DFT results

Calculations on N at the asymmetric 60° grain boundary (-9 3 4)/(-5 -1 20) in C11b MoSi2 (minimum-energy arrangement found, solute density 3.32 atoms nm⁻²) with DFT-PBEsol (remark: not checked against measurements; the solute changed the boundary's structure) yield an avg. per-solute segregation energy (ref. ground-state site in bulk MoSi2, negative = attractive) of -3.12 eV.